Formula, Space group, Case, Functional, Remark, Result
SrGa4O7, "C2/c, No. 15", Fe interstitial defect, r2SCAN meta-GGA, -, volume that one added Fe atom takes up 12.0 Å³; change of the cell's net moment with one Fe atom added 3.08 μB
ordered NiGe0.5Si0.5, "P2_1/m, No. 11", Fe interstitial defect, r2SCAN meta-GGA, with one Ni atom pushed out of its site, volume that one added Fe atom takes up 12.5 Å³
ordered Mg0.25Cd0.25Zn0.5Se, "I-42m, No. 121", Fe interstitial defect, r²SCAN+rVV10, -, volume that one added Fe atom takes up 16.3 Å³; change of the cell's net moment with one Fe atom added 2.07 μB
Nb2RuB2, P4/mnc, interstitial Fe, r2SCAN meta-GGA, with one B atom pushed out of its site, volume that one added Fe atom takes up 15.1 Å³